Crystal  Symmetry  Functional  Magnetic moment [μB/atom]
Cu1 Na2 O6 Si2  P2_1/c, monoclinic  PBE+U+D3(BJ)  0.1